{"formula": "clean Cu(111) surface versus an a-HfO2 surface with 6.7 OH groups per nm²", "case": "initial uptake of methoxo(methyl)bis(methylcyclopentadienyl)hafnium after the inhibitor butylphosphonic acid (100 Pa; a layer with a one-molecule gap in each cell wherever it stays), precursor pressure at the surface 10 Pa", "xc": "transition-state theory on optB88-vdW//r2SCAN+rVV10 (no better than guessing on published processes)", "remark": "r2SCAN+rVV10 missed its lab check on sticking probabilities; first steps on ideal surfaces, not a film's selectivity; one patch of a glass that a learned potential made; the limits are for a further step that takes 1 s or no time; this approach missed its lab check on selectivity; uptake on Cu(111) may be too low; uptake on HfO2 is rough", "lower limit of log10 of the uptake rate on Cu(111) over that on HfO2 (150 °C)": -25.6, "upper limit of log10 of the uptake rate on Cu(111) over that on HfO2 (150 °C)": -24.1}